Simulation summary

Within r2SCAN-D4//ωB97X-D3(BJ), the gas-phase electron-impact dissociative ionization MoCl2(OH) + e⁻ → OH⁺ + MoCl2 + 2e⁻ (remark: not checked against measurements) is found to have a thermodynamic threshold energy at 0 K of 17.26 eV. Within r2SCAN+rVV10, butanal adsorbed on Si(100)-(2×1), with one Cl on each dimer atom (molecular adsorption, coverage 0.85 nm⁻²) (remark: at best metastable, as a reacted form is lower in r2SCAN+rVV10) is found to have an adsorbate net charge from Bader analysis of 0.00 e and a vacuum level shift upon adsorption of -0.37 eV. Within PBEsol (partly with r2SCAN force constants) + T-matrix and Boltzmann transport, a substitutional erbium atom in carbon [Fd-3m] (q = -1, n_def = 1 × 10²⁰ cm⁻³, no scattering by free carriers) (remark: the same calculation in r2SCAN missed its lab check on dopants that give free carriers; from a small supercell, whose images affect the defect strongly) is found to have a lattice thermal conductivity reduction at room temperature of 84 % and a Δ(1/κ) at room temperature of 2.3 m K/kW. Within r2SCAN+rVV10//rev-vdW-DF2, MoCl5* + B* → MoCl4* + BCl* on Mo(110) predosed to 23.2 B per nm² (simulation cell of 1.12 nm² in the surface plane) (remark: this method puts whole depositions too far uphill; an adsorbed state may be short-lived) is found to have a reaction energy for separately adsorbed reactants and products of -2.82 eV. δ′-niobium(III) nitride [P63/mmc] (r²SCAN geometry) was studied in DFT (r2SCAN), where its ρλ along the a axis at constant λ equals 28.5 ×10⁻¹⁶ Ω m², its ρ₀λ product along c (constant mean free path approximation) equals 20.0 ×10⁻¹⁶ Ω m² and its constant-mean-free-path ρλ (harmonic mean over the three principal axes) equals 25.0 ×10⁻¹⁶ Ω m². the gas-phase reaction AlH2(NiPr2) → AlH + HNiPr2 was studied in transition-state theory on ωB97M(2)//PBE0-D3(BJ) (remark: not checked against measurements; the program warned about an electronic state), where its log10 of the high-pressure-limit rate constant in s⁻¹ at 200 °C equals -17.6, its log10 of the high-pressure-limit rate constant in s⁻¹ at 300 °C equals -12.2 and its log10 of the high-pressure-limit rate constant in s⁻¹ at 400 °C equals -8.4. HfO2 (polar orthorhombic Pca2₁) doped with Y on 6.25% of the cation sublattice and charge-balanced by vacancies on 1.56% of O sites (stress-free, one Hf30Y2O63 SQS, most favourable unconstrained ferroelectric reversal path identified in a cell of 32 f.u.) was studied in DFT (r2SCAN) (remark: not checked against measurements), where its ΔE_sw (switching barrier) equals 55.7 meV per formula unit. wolfram [Im-3m] (at a fixed hydrostatic pressure of −2 GPa) was studied in DFT (PBEsol), where its lattice parameter along the a axis equals 3.160 Å. In the lab, W (bcc, Im-3m) at ambient pressure shows a = 3.17 Å. the gas-phase dissociative electron attachment e⁻ + Sn(OMe)4 → Sn(OMe)3⁻ + OCH3 was studied in PBE0-D3(BJ)//ωB97X-D3(BJ) (remark: not checked against measurements), where its thermodynamic threshold energy at 0 K equals -0.13 eV. Within ωB97M-V/SMD//B3LYP-D4 with no outer waters and a literature proton hydration energy, the aqueous equilibrium [GaCl2(H2O)4]⁺ ⇌ [GaCl2(OH)(H2O)2] + H2O + H⁺ (remark: this method missed its lab check; the method's mean absolute error on like measurements is 4.1 log units) is found to have an acidity constant pK_a at 25 °C of -1.8 and a standard Gibbs energy of reaction (Δ_rG°) at 25 °C of -10.2 kJ/mol. The (701) surface of Cu [Fm-3m] (unreconstructed, vicinal to (100)) was studied in DFT (PBEsol) (remark: not checked against measurements), where its E_vac − E_F equals 4.55 eV. In experiments on Cu (Fm-3m), the work function is 4.4 eV (solid, thermionic emission). Within DFT (r2SCAN), an O atom (bonded to 1 In, 1 Ga and 1 Zn; 3.24 Å from the defect) at an O vacancy (charge +2; the missing O was bonded to 2 In and 1 Ga; nearest metals In at 2.5 Å, Ga at 3.0 Å, In at 3.0 Å, Zn at 3.1 Å and In at 3.3 Å) in reduced-density amorphous InGaZnO4 (ρ = 5.53 g cm⁻³) (remark: such values missed their lab check; a learned potential made the glass) is found to have a NQCC C_Q for ¹⁷O of 4.48 MHz and an asymmetry parameter of the nuclear quadrupole interaction of 0.45.